We ran DFT (PBEsol) on Al3VO6 in R-3, #148 and found that its formation energy is -2.92 eV/atom.